Computed values

When the reaction [C2H3O2]H* + Hf(NMe2)4 → [C2H3O2]Hf(NMe2)3* + HNMe2 (Hf(NMe2)4 = tetrakis(dimethylamido)hafnium) at a full inhibitor layer of acetic acid (bound by AcOH + OH* → C2H3O2* + H2O; 3.9 per nm²) on amorphous Ta₂O₅ surface bearing 4.7 OH groups per nm² (simulation cell cross-section 1.27 nm²) is calculated with rev-vdW-DF2//r2SCAN+rVV10 (remark: not checked against measurements; one patch of a glass that a learned potential made; the slab has a lower form), the reaction energy (from the separated reactants to the adsorbed products) is -2.41 eV and the reaction energy (from the separated reactants to the separated products) is -1.78 eV.